Te4O4Se3S (space group Cm) by MACE-MPA-0+D3(BJ) (machine-learned potential) => highest phonon frequency at q = 0 for the cell used in the calculation 563.8 cm⁻¹, E_mix (ref. TeOSe and TeOS, both P21/m) -2.453 meV/atom
Rb2LiVF6 (space group Fm-3m), Co-for-vanadium substitution, substitution level 1/4 by PBEsol => net μ_spin per cell 8.451 Bohr magnetons, largest single-site spin moment (m_max) 2.683 Bohr magnetons